Computed values

1. ordered Zr0.5Ti0.5O2 in Pmn21, No. 31, (100) slab, 3.9 Å thick: rigid-ion Morse (force field) surface energy 0.83 J/m²
2. Ge (germanium), (001) slab, 18.7 Å thick hydrogen-passivated film: DFT (PBEsol) theoretical band gap 0.59 eV